Compound & Method & Remark & Result \\
\hline
single Cu adatom on a coherently strained Pd bilayer on a substrate of Ru(0001) & transition-state theory on RPBE with r²SCAN+rVV10's prefactor & not checked against measurements; the added element's arrangement is assumed & site-to-site jump frequency per path along the easiest direction at 25 °C 6.4e+10 s⁻¹ \\
single Mo adatom on the Cu(111) surface whose outermost layer is one-quarter Zr & transition-state theory on r²SCAN+rVV10 & not checked against measurements; the added element's arrangement is assumed & site-to-site jump frequency per path along the easiest direction at 25 °C 5.8e+10 s⁻¹ \\
single Cu adatom on the Mo(110) surface whose outermost layer is one-quarter Co & transition-state theory on r²SCAN+rVV10 with PBEsol's prefactor & not checked against measurements; the added element's arrangement is assumed & site-to-site jump frequency per path along the easiest direction at 25 °C 60000 s⁻¹; site-to-site jump frequency per path along the easiest direction at 100 °C 2.1e+06 s⁻¹; site-to-site jump frequency per path along the easiest direction at 250 °C 1.2e+08 s⁻¹; site-to-site jump frequency per path along the easiest direction at 400 °C 1.1e+09 s⁻¹ \\
isolated W adatom on W(110) with 0.25 ML of Ga substituted into the surface layer & transition-state theory on r²SCAN+rVV10 & not checked against measurements; the added element's arrangement is assumed & site-to-site jump frequency per path along the easiest direction at 25 °C 1.6e-16 s⁻¹; site-to-site jump frequency per path along the easiest direction at 100 °C 6.7e-11 s⁻¹; site-to-site jump frequency per path along the easiest direction at 250 °C 0.00018 s⁻¹; site-to-site jump frequency per path along the easiest direction at 400 °C 0.64 s⁻¹ \\
single Cu adatom on 1 ML pseudomorphic Ti/Ta(110) & transition-state theory on RPBE with PBEsol's prefactor & not checked against measurements; the added element's arrangement is assumed & site-to-site jump frequency per path along the easiest direction at 25 °C 3.3e+08 s⁻¹; site-to-site jump frequency per path along the easiest direction at 100 °C 1.8e+09 s⁻¹; site-to-site jump frequency per path along the easiest direction at 250 °C 1.3e+10 s⁻¹; site-to-site jump frequency per path along the easiest direction at 400 °C 3.8e+10 s⁻¹ \\